According to r²SCAN+rVV10, a B33 ZrAl(021) slab has an electron work function of 4.5 eV.
At the r²SCAN with the coupling to phonons level, intermetallic BaPd2Ga (No. 59) shows an electronic specific heat coefficient γ calculated with r2SCAN of 3.78 mJ/(mol K²).